{"compound": "monoclinic HfO2", "system": "Ru at an interstitial site (Ru(i)), net spin 1 μB at charge +3 and 2 μB at charge +2", "method": "DD-r2SCAN", "remark": "a lower electronic state was found; the spin is unsure; the host also self-traps holes; such values missed their lab check", "PL band width W(0 K) for hole capture by the +2 state [eV]": 0.44}
{"compound": "hexagonal GaN", "system": "Ge incorporated on the N sublattice (GeN), net spin 0 μB at charge +5 and 1 μB at charge +4, in a metastable form at charge +5", "method": "DD-r2SCAN", "remark": "it has rearranged away from the named sites; the same atoms are lower as another defect; one charge is never the lowest (negative U); an unsure charge correction; such values missed their lab check", "PL band width W(0 K) for electron capture by the +5 state [eV]": 0.40}